WC run on Ti₂Si₂MoC₅ [P3m1, trigonal], hafnium-for-titanium substitution (site 1 of 2), 1 in every 8 substituted finished: DOS within ~0.4 eV of E_F = 0.314 states/eV per atom
PBEsol+DMFT run on PtPd₂In [P4/mmm, tetragonal] finished: largest screened d-shell local moment in the paramagnetic phase = 0.035 Bohr magnetons, instantaneous d-shell moment (maximum over sites) = 0.713 Bohr magnetons
rVV10 run on Nb₂MoReSe₈ [Pmm2, orthorhombic], iron-for-molybdenum substitution, 1 in every 4 substituted finished: cell length a = 3.448 angstrom, b = 12.61 angstrom, c = 5.972 angstrom, mean dopant-site bond length (CN = 6) = 2.484 angstrom, lattice volume change on a per-atom basis = -0.079 %
r2SCAN+D3(BJ)-ATM run on double perovskite NaLa₂RuO₆, magnesium-for-sodium substitution, 1 in every 4 substituted (remark: not the ground state) finished: theoretical widest DOS gap near the Fermi level E_F = 0.709 eV, theoretical energy of the lowest unoccupied state relative to the highest occupied state = 0.000 eV
r2SCAN meta-GGA run on Ti2IrCo [R-3m], Au substituting for Co, 1 in 8 finished: cell length a = 4.341 angstrom, c = 10.64 angstrom, mean dopant-site bond length (CN = 8) = 2.728 angstrom, lattice volume change on a per-atom basis = 1.586 %
PET-OMat-S (machine-learned potential) run on CoAg [P-3m1, trigonal] finished: c44 = 23.79 GPa, Poisson's ratio from the Hill-averaged bulk and shear moduli = 0.369
r2SCAN+D3(BJ) run on La₃Ti₄O₁₂ [Amm2, orthorhombic], neutral lanthanum vacancy (site 3 of 3), 38 atoms per supercell finished: DOS within ~0.4 eV of E_F = 0.428 states/eV per atom
r2SCAN+SOC run on Ca8Mg2Rh [C2/m] (remark: doubtful: it includes the strain energy of another functional's geometry) finished: heat of formation = -0.10 eV/atom
r2SCAN meta-GGA run on Y₄Rh₂Au (10-11) surface [R-3m, rhombohedral], t_film = 4.1 Å finished: workfunction = 2.36 eV
HSE06+D3 run on SeO₂ [Pmc2₁, orthorhombic] finished: cell length a = 5.070 angstrom, b = 4.507 angstrom, c = 7.785 angstrom
r2SCAN meta-GGA run on Ta₂NbW₅Ge₂Si₁₄ [Amm2, orthorhombic], short dopant–dopant distance finished: closest separation of the Nb atom pair = 4.591 angstrom
r2SCAN meta-GGA run on TaCu₂Al (110) surface [P4/mmm, tetragonal], t_film = 8.1 Å (remark: doubtful) finished: DOS within ~0.2 eV of E_F = 0.511 states/eV per atom
HSE06 hybrid DFT run on In₃Ga₂Al₃P₈ [Pm, monoclinic] finished: theoretical widest DOS gap near the Fermi level E_F = 2.000 eV, theoretical energy of the lowest unoccupied state relative to the highest occupied state = 2.000 eV
SCAN0 run on NaScP₂S₆ [Fdd2, orthorhombic] finished: theoretical widest DOS gap near the Fermi level E_F = 4.753 eV, theoretical energy of the lowest unoccupied state relative to the highest occupied state = 4.753 eV
PET-OMAD-S (machine-learned potential) run on Sc6Ge2PTe3 [C2/m] finished: VRH shear modulus G = 52.17 GPa, Young's modulus E in the Hill approximation = 127.1 GPa, Poisson's ratio from the Hill-averaged bulk and shear moduli = 0.218, polycrystalline P-wave velocity = 5.277 km s⁻¹, polycrystalline shear wave velocity = 3.168 km s⁻¹, θ_D^el = 372.0 K
r2SCAN+SOC run on LaIrSn₃ (100) surface [I4mm, tetragonal], t_film = 7.1 Å finished: DOS within ~0.2 eV of E_F = 0.470 states/eV per atom
r2SCAN meta-GGA run on Rh₃PtTe₈ [C2/m, monoclinic], neutral rhodium-on-tellurium antisite (site 1 of 3), 36 atoms per supercell finished: mean radial displacement of the defect's first coordination shell (positive outward) = -0.080 angstrom, largest displacement of a host atom = 0.791 angstrom
PET-OMat-S (machine-learned potential) run on La₄Co₂SiGe₃ [Cm, monoclinic] finished: polycrystalline shear wave velocity = 2.064 km s⁻¹, θ_D^el = 241.8 K
DD-RSH-CAM run on Ba2La2NiTe2O12 [R-3], neutral Ni interstitial, 38-atom cell (remark: doubtful: the moment doesn't fit the electron count, so bands are partly filled on this k-mesh) finished: theoretical widest DOS gap near the Fermi level E_F = 2.134 eV, theoretical energy of the lowest unoccupied state relative to the highest occupied state = 0.000 eV, M_tot per cell = 5 Bohr magnetons, max. atomic spin moment m_s = 1.861 Bohr magnetons
PBEsol+DMFT run on Zr₃NbC₂N₂ [R-3m, rhombohedral], molybdenum-for-niobium substitution, 1 in every 4 substituted finished: largest screened d-shell local moment in the paramagnetic phase = 0.125 Bohr magnetons, instantaneous d-shell moment (maximum over sites) = 1.750 Bohr magnetons
MS-PBEl run on CeTiGe [P4/nmm, tetragonal] finished: magnetic moment per atom = 0.68 μB/atom
HSE06 hybrid DFT run on BiGaO₃ (001) surface [P2₁/c, monoclinic], t_film = 11.3 Å finished: theoretical bandgap = 4.23 eV
HSEsol run on L12 TiRh₃ (111) surface, t_film = 6.6 Å finished: workfunction = 4.78 eV
vdW-DF run on Ba₆Mg₂In (110) surface [Fmmm, orthorhombic], t_film = 11.2 Å finished: DOS within ~0.2 eV of E_F = 0.937 states/eV per atom
BEEF-vdW run on chalcopyrite ZnGeAs₂, platinum-for-germanium substitution, 1 in every 8 substituted finished: theoretical energy of the lowest unoccupied state relative to the highest occupied state = 0.000 eV
DFT (PBEsol) run on CdSnP₂ chalcopyrite, manganese-for-cadmium substitution, 1 in every 8 substituted finished: substitution energy = 0.53 eV
PET-MAD-S 1.6 (machine-learned potential) run on TiAs [Cmcm, orthorhombic] finished: V/N = 17.3 A^3/atom
HISS run on HfTaNbC₃ [P4mm, tetragonal] finished: DOS within ~0.4 eV of E_F = 0.226 states/eV per atom
DFT (PBEsol) run on Cd4S3Te [Cm] finished: theoretical bandgap = 0.00 eV
rVV10 run on Yb₂CN₂O₂ [P-3m1, trigonal], sulfur-for-nitrogen substitution, 1 in every 8 substituted finished: DOS within ~0.4 eV of E_F = 0.303 states/eV per atom
r2SCAN meta-GGA run on La₂BiTe [R-3m, rhombohedral], phosphorus-for-tellurium substitution, 1 in every 7 substituted finished: substitution energy = 0.15 eV
rVV10 run on SnMoSe₃Te [P3m1, trigonal], bismuth-for-tellurium substitution, 1 in every 4 substituted finished: DOS within ~0.4 eV of E_F = 0.401 states/eV per atom